{"compound": "TaAs (001) [I4_1md]/RuGe (100) [P2_13] interface", "method": "r2SCAN+rVV10 with HSE06 band edges", "remark": "this method failed a lab check: a barrier's change between two metals on one substrate", "Schottky barrier Φp [eV]": 0.20}
{"compound": "I4/mmm Pt2Si(100) on P-3m1 BaMg2Bi2(10-11)", "method": "r2SCAN+rVV10 with HSE06 band edges", "remark": "this method failed a lab check: a barrier's change between two metals on one substrate", "Schottky barrier Φp [eV]": 0.11}
{"compound": "HfB12 (111) [Fm-3m]/Mg3Sb2 (0001) [P-3m1] interface", "method": "r2SCAN+rVV10 with HSE06 band edges", "remark": "this method failed a lab check: a barrier's change between two metals on one substrate", "Schottky barrier Φp [eV]": 0.03}
{"compound": "GaN–a-Ti0.9Mg0.1O1.9 interface", "method": "r2SCAN with hybrid band edges", "remark": "a learned potential made the glass; this method missed its lab check", "VBM of the semiconductor relative to the insulator [eV]": 1.009}
{"compound": "GaN–a-Al0.6Nb0.4O1.9 interface", "method": "r2SCAN with hybrid band edges", "remark": "a learned potential made the glass; this method missed its lab check", "VBM of the semiconductor relative to the insulator [eV]": 1.311}
{"compound": "GaN–a-Zr0.8Dy0.2O1.9 interface", "method": "r2SCAN with hybrid band edges", "remark": "a learned potential made the glass; 4f levels left out; this method missed its lab check", "VBM of the semiconductor relative to the insulator [eV]": 0.891}
{"compound": "4H-SiC–a-Al0.6Nb0.4O1.9 interface", "method": "r2SCAN with hybrid band edges", "remark": "a learned potential made the glass; this method missed its lab check", "VBM of the semiconductor relative to the insulator [eV]": 2.827}
{"compound": "GaN–a-Sc0.7Si0.3O1.41N0.16 interface", "method": "r2SCAN with hybrid band edges", "remark": "a learned potential made the glass; this method missed its lab check", "VBM of the semiconductor relative to the insulator [eV]": 0.39}
{"compound": "VZn3 on top of AlGaN2 (000-1)", "method": "r2SCAN with HSE06 band edges", "remark": "this method failed its lab check", "Schottky barrier Φp [eV]": 1.42}
{"compound": "GaN–a-Al0.7Si0.3O0.66N0.66 interface", "method": "r2SCAN with hybrid band edges", "remark": "a learned potential made the glass; this method missed its lab check", "VBM of the semiconductor relative to the insulator [eV]": 0.089}
{"compound": "GaN–a-Al0.7Si0.3O0.37N0.86 interface", "method": "r2SCAN with hybrid band edges", "remark": "a learned potential made the glass; this method missed its lab check", "VBM of the semiconductor relative to the insulator [eV]": -0.119}
{"compound": "GaN–a-Sr0.9Mg0.1O interface", "method": "r2SCAN with hybrid band edges", "remark": "a learned potential made the glass; this method missed its lab check", "VBM of the semiconductor relative to the insulator [eV]": 0.26}